Calculated properties

| formula | symmetry | case | theory | remark | result |
|---|---|---|---|---|---|
| GaNi$_{2}$Co | P4/mmm, no. 123 | -3% uniaxial strain along [001] | HSE06 | doubtful; without LO-TO splitting | highest-frequency Γ mode without LO–TO splitting 266 1/cm |
| Sc$_{4}$As$_{3}$S | Cmmm, no. 65 | - | r2SCAN | - | theoretical density 4.571 g/cm^3; average nearest-neighbor distance ⟨d$_{NN}$⟩ 2.704 Å; unit-cell edge length a 7.659 Å; unit-cell parameter b 10.82 Å; c 3.828 Å; average S-site bond length (6 nearest neighbors) 2.708 Å |
| indium vanadate-III | - | -1.6% uniaxial strain along [100] | HSE06 | - | computed electronic band gap 4.7 eV |
| Na$_{3}$AsSe$_{4}$ | I-43m, no. 217 | - | PET-OMAD-S+D3(BJ) (machine-learned potential) | - | B$_{0}$ 27 GPa |
| NaBaAgVSe4 | I-4 | - | PET-OMat-S (machine-learned potential) | - | atomic volume 28 Å³ per atom |
| Ga$_{2}$CuPd$_{4}$Sc | P4/mmm, no. 123 | - | HSE06 | - | lowest zone-center optical phonon frequency (negative if imaginary) 46.57 1/cm |
| bismuthinite (Bi2S3) | Pnma | +3.6% shear strain between [010] and [100] | r²SCAN+D3(BJ) | - | lowest zone-center optical phonon frequency (negative if imaginary) 18.48 1/cm |
| Ni$_{2}$As | P4/nmm, no. 129 | - | LDA | doubtful: it includes the strain energy of another functional's geometry | formation energy per atom -0.2 eV per atom |
| Cu$_{2}$SrO$_{2}$ | I4$_{1}$/amd, no. 141 | -1.6% uniaxial strain along [110] | r²SCAN+D4 | - | atomic volume 14 Å³ per atom |
| cubic perovskite strontium metasilicate | - | - | HSE06 | - | computed electronic band gap 4.6 eV |
| Al$_{6}$NP$_{5}$ | P3m1, no. 156 | - | r2SCAN | - | computed electronic band gap 1.1 eV |
| CaPtCN | P4/nmm | on the lattice of CaNiCN | SCAN | - | average DOS within approximately ±0.2 eV of the Fermi level 0.152 states/eV per atom |
| GaFe$_{5}$ | Cmmm, no. 65 | -0.8% biaxial strain in the (001) plane | HSE06 | - | computed electronic band gap 0.0 eV |
| SnPd$_{2}$Ag$_{2}$Sb | P4mm, no. 99 | - | LDA | - | average DOS within approximately ±0.2 eV of the Fermi level 0.346 states/eV per atom |
| AuLaSb$_{2}$ | P4/nmm, no. 129 | - | PBEsol | without LO-TO splitting | highest-frequency Γ mode without LO–TO splitting 158 1/cm |
| Hf2TiO6 | C2/m | - | LDA+U | - | CBM effective mass 1.76 mₑ |